Calculated properties

According to r²SCAN+D3(BJ), ordered InTe0.125S0.375Se0.5 in P3m1, no. 156 (uniaxial [1-100] strain of +2%, laterally clamped) has a mean nearest-neighbour distance of 2.633 Å, a distance from selenium to the closest atom in its first coordination shell of 2.647 Å and a largest Se–ligand distance in the first coordination shell of 2.658 Å.
At the AM05 level, KGeI2Br in P4/mmm shows an elastic constant C33 of 51.39 GPa, an elastic constant C44 of 7.81 GPa, a ν_H of 0.269, a polycrystalline P-wave velocity of 3.092 km s⁻¹, a S-wave velocity of the polycrystalline material of 1.739 km s⁻¹ and a Θ_D (elastic) of 171.5 K.